[PBEsol] Th3Ge2 (space group P4/mbm, No. 127), (001) plane strained biaxially by -0.75%: lowest ω_opt(Γ) (< 0 if imaginary) = 62.26 cm⁻¹
[MACE-MPA-0 (machine-learned potential)] MgCuZn4O6 (space group P3m1): bulk modulus K = 128 GPa